gas-phase reaction [Li(NEt2)]2 → 2 Li(NEt2)
functional: a collision-limit estimate on CCSD(T)//PBE0-D3(BJ)
remark: not checked against measurements
upper limit of log10 k∞ (k∞ in s⁻¹) at 200 °C: -5.2
upper limit of log10 k∞ (k∞ in s⁻¹) at 300 °C: -1.1
upper limit of log10 k∞ (k∞ in s⁻¹) at 400 °C: 1.9

SiOC(CF3)(CHC(CF3)(O))* dissociation to Si* + hfac* on the (111) facet of iridium, hfac: hexafluoroacetylacetonate
functional: RPBE//rev-vdW-DF2
forward barrier Ea,fwd, referenced to the adsorbed reactant: 0.59 eV